DFT results

AcH2 (Fm-3m) / r2SCAN with the coupling to phonons / γ (r2SCAN) 2.58 mJ/(mol K²)
H2 W1 (Fm-3m) / r2SCAN with the coupling to phonons / γ (r2SCAN) 4.86 mJ/(mol K²)